DFT results

monoclinic Pt₂PdNiGe₄ in Pm, monoclinic, -3% uniaxial strain along [001] | GGA-PBEsol | average DOS within approximately ±0.2 eV of the Fermi level: 0.266 states/eV per atom | energy relative to the unstrained structure: 5.935 meV/atom | uniaxial stress (tension positive): -4.000 GPa
PbZnTe2 in R3m | AM05 | electron band mass: 0.41 m_0